Simulation summary

InGaAsSb (space group P3m1), (11-20) face, 6.5 Å thick layer | PW91 | electron affinity: 4.34 eV
NiAs-type vanadium phosphide | DFT (PBEsol) | energy of formation: -0.93 eV per atom [experimental value: formation enthalpy = -255.2 kJ/mol (298 K, relative to red phosphorus)]
wolframite indium tantalate (space group P2/c), V_Ta[0], cell size N_atoms = 24 | DFT (PBE) | calculated gap between filled and empty levels: 0.021 eV
TaWS2Te2 (space group Cm) | r²SCAN+D3(BJ) | lattice constant a: 13.05 Å | lattice constant b: 3.433 Å | lattice constant c: 5.961 Å | density: 8.608 g/cm³ | mean distance to the nearest neighbour: 2.530 Å | β of the conventional cell: 98.72 °
wurtzite silicon carbide, (11-20) face, 9.2 Å film with H-terminated surfaces | DFT (PBEsol) | distance between the film's outermost nuclei other than H: 7.678 Å | shortest distance between two atoms other than H: 1.874 Å
Co2B (dicobalt boride) (space group I4/mcm) | optB88-vdW (remark: doubtful: it includes the strain energy of another functional's geometry) | energy of formation: -0.23 eV per atom
Ta2O5 (tantala) (space group Cmmm), (010) face, 6.6 Å thick layer | HSE06@PBE | calculated band gap: 3.74 eV [experimental value: bulk Ta2O5 (phase not stated): band gap = 3.9 eV]
In2Ga5AlN8 (space group Pm), Ga_i[0], 32-atom supercell, elemental reference states | DFT (PBE) | defect formation energy: 6.28 eV
Hf5C2N3 (space group I4/mmm), (110) face, 6.8 Å thick layer | PET-MAD-S 1.6 (machine-learned potential) | surface energy: 1.69 J/m²
TaWSe2Te2 (space group P3m1) | revTPSS | density of states within about 0.4 eV of the Fermi level: 0.424 states/eV per atom
MoSSe (space group P-6m2), Se_Mo[0] (next to 6 S), cell size N_atoms = 24 | PBE+D3(BJ) | mean outward shift of the defect site's first shell of neighbours: 0.084 Å | largest shift of a host atom: 0.126 Å
Cd2Zn3S5 (space group Cm), neutral Zn interstitial, 30-atom cell | HSE06@PBE | calculated widest gap near the Fermi level: 1.709 eV | calculated gap between filled and empty levels: 0.509 eV
Al2Ti (space group Fm-3m), (111) face, 17.8 Å thick layer | DFT (PBEsol) | density of states within about 0.2 eV of the Fermi level: 0.844 states/eV per atom
In3GaScAlN6 (space group Cm) | AM05 | mean electron mass: 0.16 electron masses
BiSbSe3 (space group R3m), 2D slab, 1-layer slab | r²SCAN+rVV10 (remark: doubtful) | ionization potential: 5.83 eV
PbCl2-type thorium disulfide, (001) face, 17.1 Å thick layer | PET-MAD-S 1.6+D3(BJ) (machine-learned potential) | surface energy: 1.09 J/m²
Cd2Hg2SeTe3 (space group R3m), (11-20) face, 11.6 Å thick layer | DFT (r2SCAN) | electron affinity: 4.45 eV
WSSe (space group R3m), 2D slab, 2 monolayers | RPBE (remark: doubtful) | electron affinity: 3.15 eV
LaYO3 (space group R32), (10-10) surface, 3.5 Å film | DFT (PBEsol) | calculated smallest direct gap: 3.449 eV
FeTeSe (space group Pmn2_1) | DFT (PBEsol) | calculated gap between filled and empty levels: 0.187 eV
WMo3S4Te4 (space group Pm), Ta_Mo (site 3 of 3), 1 in every 6 substituted | rev-vdW-DF2 | lattice constant a: 5.801 Å | lattice constant b: 3.350 Å | lattice constant c: 13.54 Å | mean distance from the doped site to its 6 nearest neighbours: 2.611 Å | change in volume per atom: 0.584 %
CrCS (space group Pmn2_1), (100) face, 7.2 Å thick layer | DFT (PBEsol) (remark: doubtful: the cell's symmetry or starting geometry may have kept it from a lower structure) | distance between the film's outermost nuclei: 7.167 Å
cubic Laves phase HfZn2, Zr_Hf, 1 in every 8 substituted | DFT (r2SCAN) | lattice constant a: 7.284 Å | mean distance from the doped site to its 16 nearest neighbours: 3.060 Å | change in volume per atom: 0.364 %
In4NP2As (space group R3m), V_In[0] (next to 1 N), cell size N_atoms = 32 | DFT (PBE) | largest shift of a host atom: 0.272 Å
Cu2Al3 (space group P-3m1) | r²SCAN+D3(BJ) | density of states within about 0.4 eV of the Fermi level: 0.222 states/eV per atom
TaMoN (space group P4/nmm) | DFT (PBE) | energy of formation: -0.77 eV per atom
AlBN2 (space group Cm), (010) face, 5.3 Å thick layer | DFT (r2SCAN) | mean distance to the nearest neighbour: 1.523 Å | distance between the film's outermost nuclei: 5.721 Å | shortest distance between two atoms: 1.334 Å
HfZrTiN3 (space group Imm2), (010) face, 6.7 Å thick layer | DFT (PBE) | mean distance to the nearest neighbour: 2.163 Å | distance between the film's outermost nuclei: 4.660 Å | shortest distance between two atoms: 2.043 Å
AgHF2 (space group R-3m), (11-20) surface, 3.7 Å film | DFT (PBE) (remark: doubtful: it includes the strain energy of another functional's geometry) | surface energy: 0.13 J/m²
fergusonite yttrium niobate (space group C2/c), (110) face, 9.6 Å thick layer | DFT (PBE) | surface energy: 1.00 J/m²
Hf6C5 (space group C2/m), (110) face, 14.0 Å thick layer | DFT (r2SCAN) (remark: doubtful: it includes the strain energy of another functional's geometry) | surface energy: 2.92 J/m²
YAlN2 (space group P3m1), (11-20) face, 3.5 Å thick layer | DFT (PBE) | calculated smallest direct gap: 1.871 eV